First-principles data

Q: What does r²SCAN give for LaPd9Y2 [No. 123]?
A: The mean Bader basin volume V_Bader of La is 17.9 Å^3, the mean Bader basin volume V_Bader of Y is 13.3 Å^3 and the mean Bader basin volume V_Bader of Pd is 18.6 Å^3.

Q: What does r²SCAN give for GeO8SrV2 [No. 12]?
A: The elastic stiffness constant C46 is -8.3 GPa.

Q: What does r²SCAN give for Li2AuGa [F-43m]?
A: The Li–Au nearest-neighbor distance is 2.67 angstrom, the Li–Ga nearest-neighbor distance is 2.67 angstrom and the minimum Li–Li interatomic distance is 2.67 angstrom.

Task: estimate the r2SCAN+rVV10 result for Ba6PdPt2 [No. 162].
Answer: Ba 5d contribution to N(EF) in states per eV per Ba atom 0.45, Pd 4d contribution to N(EF) in states per eV per Pd atom 0.029 and Pt 5d contribution to N(EF) in states per eV per Pt atom 0.030